Calculated properties

With DFT (r2SCAN), we obtain for Os2Al3Ga (C2) a formation enthalpy of -0.55 eV atom⁻¹.
Calculations on Ag4In3 (No. 139) with DFT (LDA) (remark: doubtful: it includes the strain energy of another functional's geometry) yield a formation enthalpy of 0.00 eV atom⁻¹.